First-principles data

crystal, symmetry, case, theory, remark, A_iso(¹¹⁵In) [MHz], b(¹¹⁵In) (A∥ = a + 2b) [MHz]
bixbyite In2O3, Ia-3, "interstitial N, charge +1, spin 1, about C1 symmetry, nucleus: In with 5 O at 2.08 to 2.20 Å and 1 N at 2.25 Å, 2.25 Å from the atom with the most spin", HSE06, the isotropic part lacks core polarization, 18.2, 10.8
IGZO, "P2/m, no. 10", "V_In, Ga and Zn ordered in rows, charge -1, spin 1, on the In site with 6 O at a mean 2.19 Å, about C2h symmetry, nucleus: In with 6 O at 2.15 to 2.21 Å, 3.82 Å from the atom with the most spin, mean of 2 alike", HSE06, this charge is never the stable one; the isotropic part lacks core polarization, -1.17, 0.20